Calculated properties

Within PBEsol on HSE06 geometries, the Mg–vacancy pair (V_{C}–Mg_{C}) in C (carbon) in Fd-3m, #227 (charge -1, spin 3/2, about C2h symmetry, nucleus: C with 4 C at 1.50 to 1.55 Å, 1.5 Å from the atom with the most spin, mean of 4 alike) (remark: the ground state is unsure; not a gapped ground state in this method) is found to have a carbon-13 contact hyperfine coupling of -2.99 MHz, a ¹³C anisotropic hyperfine parameter b (A∥ = a + 2b) of 0.62 MHz and an integrated spin magnetization in the atom's Voronoi volume of 0.009 electrons.
The reaction Al-O + H2 → Al-H + H-O of one molecule with one Al-O bond in amorphous HfAl2O5 (at one 1.79 Å bond picked as typical, with the attacked Al bonded to 4 O, and the leaving O to 2 Al and 2 Hf at angles of 107°, 109° and 110° to the bond, in the product) was studied in r2SCAN+rVV10 (remark: a learned potential made the glass; other bonds change too; the attacked bond doesn't fully break), where its d(Al–O) between the attacked and leaving atoms equals 2.06 Å, its Al–H distance (attacked atom to the molecule's attacking atom) equals 1.68 Å, its distance between the attacking H of the molecule and the transferred H equals 2.09 Å and its O(leaving)–H(transferred) distance equals 0.99 Å.
The C–Al complex (C_{i}–Al_{Si}) in 4H-silicon carbide (4H polytype, charge +1, on the Si site with 4 C at 1.89 to 1.90 Å and the C site with 4 Si at 1.89 Å, atom: Si with 4 C at 1.84 to 1.88 Å, 2.6 Å from the defect) was studied in PBEsol ΔSCF on r2SCAN geometries (remark: such values missed their lab check; the frozen core may make Si's shifts 10 to 20% too large), where its Si 2p BE shift referenced to the same crystallographic site in the pristine host equals 0.76 eV and its Si 2p core-level binding energy shift relative to the average over Si sites in the perfect crystal equals 0.78 eV.
An As atom occupying an O lattice site in B-niobium(V) oxide (site 8f (2 × Nb, mean bond length 1.94 Å)) was studied in HSE (remark: this charge state isn't settled), where its r_min(As–O), charge state q = +7 equals 1.79 Å and its off-center displacement of As (charge state +7) equals 2.12 Å.